r2SCAN+rVV10 run on Cu(100), with half a layer of Cl in fourfold hollows (c(2×2)), surface Cu atom (bonded to 2 Cl and 8 Cu; 1.7 Å below the surface's top heavy atom; one of 16 alike) finished: bond length Cu-Cl = 2.43 Å, bond length Cu-Cu = 2.52 Å